{"formula": "Ga5AlNP5", "sg": "Pm", "case": "In substituting for Ga (site 4 of 5), 1 in 10", "xc": "r²SCAN", "a [angstrom]": 5.283, "lattice parameter b [angstrom]": 3.779, "lattice constant c [angstrom]": 11.42, "average nearest-neighbor distance at the 4-coordinate dopant site [angstrom]": 2.501, "relative variation of the volume per atom [%]": 2.066}
{"formula": "V4SiSe8", "sg": "#216", "xc": "GGA-PBEsol", "a [angstrom]": 9.965, "crystallographic density D_x [g/cm³]": 5.797, "average nearest-neighbor distance ⟨d_NN⟩ [angstrom]": 2.371, "min. internuclear distance [angstrom]": 2.341}
{"formula": "WGdO4Cl", "sg": "#12", "case": "Br(Cl), sublattice concentration 1/4", "xc": "GGA-PBEsol", "a [angstrom]": 10.36, "lattice parameter b [angstrom]": 7.329, "lattice constant c [angstrom]": 6.876, "average nearest-neighbor distance at the 2-coordinate dopant site [angstrom]": 2.883, "relative variation of the volume per atom [%]": 0.583}
{"formula": "Pt8Ru", "sg": "#139", "xc": "r²SCAN", "a [angstrom]": 8.346, "lattice constant c [angstrom]": 3.900}